DFT results

amorphous phase of In-Ga-Zn-O with 1:3:2 cation stoichiometry, Ga atom (neighbours O at 1.85, 1.86, 1.87 and 1.91 Å; nearest metal Zn at 2.88 Å; 2.62 Å from the defect) at an O vacancy (charge +2; the missing O was bonded to 3 Ga; nearest metals Ga at 2.3 Å, Ga at 2.6 Å, Ga at 2.8 Å, Ga at 2.8 Å and Zn at 2.9 Å) | LAK on r2SCAN geometries (remark: such values missed their lab check; a learned potential made the glass) | ⁷¹Ga quadrupolar coupling constant C_Q 26.4 MHz | asymmetry parameter of the nuclear quadrupole interaction 0.27
amorphous gallium zinc oxide with an atomic Ga:Zn ratio of 1:2, Ga atom (bonded to 4 O at 1.81 to 1.88 Å) (the lower in coupling of 2 such), melt-quench model no. 1, without defects | HSE06 on r2SCAN geometries (remark: such values missed their lab check; a learned potential made the glass) | ⁷¹Ga quadrupolar coupling constant C_Q 11.7 MHz